First-principles data

Compound  System  Functional  Remark  Result
monoclinic hafnium oxide  silver substituting for hafnium (Ag_Hf), in its lowest form at each charge  DD-r2SCAN  not checked against measurements  trap level E_t − E_v (1-/2-) 2.44 eV; pressure coefficient of ε(-1/-2) − E_V 29 meV/GPa; pressure dependence of the (-1/-2) level depth below E_C, d(E_C − E_T)/dP -21 meV/GPa
selenium-substituted ZnO in the wurtzite structure at an anion-site concentration of 2.08%  stress-free, Zn48O47Se cell  r2SCAN+rVV10  not checked against measurements  k_t^2 8.4 %
dissociative electron ionisation of isolated Cr(PF3) (products: Cr, PF3⁺, 2 e⁻)  -  r2SCAN-D4//ωB97X-D3(BJ)  not checked against measurements  0 K thermochemical limit for the reaction 11.23 eV
hcp ruthenium  zirconium-vacancy complex (Va_Ru–Zr_Ru), in the lowest form on its migration path  RPBE  a rival form or path lies close; the same calculation in PBEsol missed its lab check  trace of the relaxation volume tensor 2.7 Å^3
aluminum- and fluorine-doped HfO2 in the nonpolar Pbcn o-phase (6.25% of cation sites and 3.12% of anion sites, respectively)  stress-free, one quasi-random Hf30Al2O62F2 cell  DFT-PBEsol  not checked against measurements  smallest pseudocubic lattice constant 4.882 Å; pseudocubic lattice parameter b_pc, with a_pc ≤ b_pc ≤ c_pc 5.171 Å; longest pseudocubic lattice constant 5.686 Å
CO adsorbed on Ir(111) precovered with 9.7 O per nm²  1.03 nm² cell  rev-vdW-DF2  the layer rearranges into a higher form than its reference, and a lower one may exist; the search may have missed a lower arrangement of the layer  d_min(C–Ir), adsorbate C to surface Ir 1.86 Å; C-O bond length of the adsorbed species 1.15 Å
fourth transition state in the aqueous cleavage of the Ge-O bond of Ge(OH)F2-OGe(OH)3 (a cluster model of GeO2) by H2O2 (keeping its O-O bond)  3 further explicit waters, etchant at 1 mol/L, associative path; at this point: H transfer  ωB97M-V/SMD//B3LYP-D4  -  Wiberg bond order between the central Ge and the leaving O 0.46; IAO net charge q(Ge) of the central atom 1.76 e; IAO-derived partial atomic charge on the O being displaced -0.85 e
polar o-Hf0.5Zr0.5O2 with 3.12% of the cations replaced by Mg and 1.56% of the O sites left vacant as compensation  (001) film at -1% biaxial strain, one quasi-random Zr16Hf15MgO63 cell, single domain, axis 1 the long one and 3 along the polarization as counted from fluorite  r2SCAN+rVV10  not checked against measurements  stiffness tensor element c44 88 GPa; stiffness tensor element c55 91 GPa; stiffness tensor element c66 131 GPa